monoclinic HfO2 (space group P21/c), C on O's site next to interstitial H, on the O site with 4 Hf neighbours at a mean 2.20 Å, net spin 1 μB at charge -2 and 0 μB at charge -3 by DD-r²SCAN (remark: one charge is never the lowest (negative U); the pair isn't bound at some charges; such values missed their lab check) => PL band width W(0 K) for electron capture by the -2 state 0.50 eV